Computed values

Within r2SCAN, GdAuSn (P63mc) is found to have a heat of formation of -0.88 eV atom⁻¹.